- La<sub>2</sub>RhIr (110) (Fm-3m): r2SCAN+rVV10 E<sub>surf</sub> 1.08 J m-2
- Mg<sub>2</sub>Pt (111) (Fddd): DFT-r2SCAN E<sub>surf</sub> 1.19 J m-2
- W<sub>5</sub>B<sub>2</sub> (111) (Cmmm): DFT-r2SCAN E<sub>surf</sub> 3.03 J m-2
- cobalt phosphosulfide (CoPS) (P2<sub>1</sub>3), (100)-oriented surface, spin polarization neglected: DFT-r2SCAN E<sub>surf</sub> 1.34 J m-2
- PrFe4P12 (Im-3), (301) surface, no spin: DFT-r2SCAN E<sub>surf</sub> 1.60 J m-2
- CsCl-type YRh (111): r2SCAN+rVV10 E<sub>surf</sub> 1.75 J m-2
- rock salt titanium mononitride (100): DFT-PBE E<sub>surf</sub> 1.27 J m-2
- CaLuAg2 (Fm-3m), (111) surface: DFT-r2SCAN E<sub>surf</sub> 0.90 J m-2
- GaHfTe (001) (P4/nmm): r2SCAN+rVV10 E<sub>surf</sub> 0.45 J m-2
- Ca<sub>2</sub>InN (0001) (P6<sub>3</sub>/mmc): r2SCAN+rVV10 E<sub>surf</sub> 0.81 J m-2
- Mg<sub>10</sub>Pd<sub>9</sub>Au<sub>2</sub> (110) (I4mm): DFT-r2SCAN E<sub>surf</sub> 1.15 J m-2
- BaPd<sub>2</sub>Si (011) (Pnma): DFT-r2SCAN E<sub>surf</sub> 0.88 J m-2